tetragonal ordered Cu2Te0.5Se2.5 (I4/m) by r2SCAN+D3(BJ) -> density of electronic states g(E) within roughly 0.2 eV on either side of the Fermi level 0.513 states/eV per atom
triclinic C16H11BrO (P1) by RS-DDH -> theoretical lowest direct band-gap energy E_dir 4.066 eV
rhombohedral Sr3Sc4O9 (R3), at the lattice parameters of Sr3Lu4O9 by DFT-r2SCAN -> theoretical VBM–CBM gap 4.02 eV
HfTiGe (P-62m), +1% uniaxial strain along [11-20] by PET-MAD-S 1.6 (machine-learned potential) -> energy difference ΔE with respect to the unstrained lattice 0.922 meV/atom, σ_uniaxial (tensile > 0) 1.616 GPa